First-principles data

Formula	Theory	Remark	Result
Fe(111) [Im-3m] on top of HfO2(101) [P42/nmc], fit 2	r²SCAN+rVV10	-	shortest interfacial contact distance 1.95 angstrom; interface dipole (ID) 0.728 eV
ScSe(100) [Fm-3m] on top of Ag2ZnSnS4(001) [I-42m]	r²SCAN+rVV10	this method failed a lab check: work of separation	work of separation 1.23 J m-2
Y(0001)/SrF2(111)	r²SCAN+rVV10	this method failed a lab check: a work of adhesion's change between two substrates	work of separation 0.680 J m-2; adhesion energy W_ad (capped at twice the metal's surface energy) 0.677 J m-2; wetting angle 116 degrees
AuGa2 on ZnSe(110)	DFT (r2SCAN)	-	interface energy 1.21 J m-2